First-principles data

## CdSnP2S6 (space group P-31c), (0001) surface
HSE06, with the vacuum from r2SCAN results
HSE06 ionization potential: 6.09 eV
HSE06 electron affinity: 3.63 eV

## HfV2 (space group I41/amd), (103) surface
r²SCAN results
surface energy γ: 2.0 J m-2